Computed values

H₂ on Hf/N-terminated HfN(100) by rev-vdW-DF2 (remark: this method missed its lab check; the program warned about an electronic state) -> binding energy to the surface (negative if bound) -0.15 eV
SiCl4 adsorbed on chlorinated monoclinic HfO2(-111), with 2.3 terminal Cl and 6.9 bridging Cl per nm², coverage 0.76 per nm², intact by rev-vdW-DF2//r2SCAN+rVV10 (remark: not checked against measurements) -> ΔE_ads (negative means binding) -0.33 eV